Calculations on PbCdS2 [P3m1] (on the lattice of PbCdSe2) with HSE06@PBE yield a calculated smallest direct gap of 2.372 eV.